Computed values

Task: estimate the DFT-PBE result for CoNiAl2 (P4/mmm).
Answer: volume per atom 11.9 Å³ per atom

Task: estimate the DFT (LDA) result for the TaRuO4(100) surface (Cmmm) (slab thickness = 9.6 Å).
Answer: DOS near E_F (about ±0.2 eV) 0.762 states/eV per atom

Q: What does HSE06@PBE give for the PbSnTe2(110) surface (P4/mmm) (slab thickness = 19.4 Å)?
A: The ionisation energy is 4.40 eV.

Task: estimate the DFT (r2SCAN) result for a Bi dopant on a Hf site in Hf2CN (P-3m1) (site fraction 1/18).
Answer: unit-cell parameter a 3.208 Å, unit cell dimension c 5.546 Å, average distance from the dopant site to its 6 nearest neighbors 2.475 Å and volumetric strain based on volume per atom 2.211 %